DFT results

Task: estimate the PBEsol result for CoNiSc2Zn2Zr2 [I4mm] (2 GPa) (remark: without LO-TO splitting).
Answer: ω_max(Γ) 263 cm⁻¹

Task: estimate the HSE06 result for intermetallic Hf4Au4InGa3 [P-43m] (1 GPa) (remark: without LO-TO splitting).
Answer: ω_max(Γ) 196 cm⁻¹

Q: What does PBEsol give for Cs4TlF5 [I4] (remark: without LO-TO splitting)?
A: The ω_max(Γ) is 211 cm⁻¹.

Q: What does rigid-ion Morse (force field) give for ramsdellite-type titanium dioxide (5 GPa) (remark: without LO-TO splitting)?
A: The ω_max(Γ) is 905 cm⁻¹.
Experimentally, TiO2 (rutile, P42/mnm) at ambient pressure has a highest zone-centre phonon of 826 cm⁻¹ (single crystal, B2g mode).

Task: estimate the PBEsol result for VPt [P4/mmm] (remark: without LO-TO splitting).
Answer: ω_max(Γ) 231 cm⁻¹

Task: estimate the r²SCAN result for copper platinum fluoride (CuPtF6) [R-3] (ε_[0001] = +2%, uniaxial) (remark: without LO-TO splitting).
Answer: ω_max(Γ) 569 cm⁻¹

Task: estimate the PET-OMat-S (machine-learned potential) result for AlBiIn4P4 [Imm2] (remark: without LO-TO splitting).
Answer: ω_max(Γ) 377 cm⁻¹

Q: What does PBEsol give for Bi2In2OS5 [P1] (remark: without LO-TO splitting)?
A: The ω_max(Γ) is 463 cm⁻¹.